{"compound": "ZnAl2As2Te", "space_group": "Cmc21", "system": "carriers: holes", "method": "HSE06 without spin-orbit coupling, at 300 K", "HSE06 hole DOS effective mass without spin-orbit coupling [m_e]": 0.75}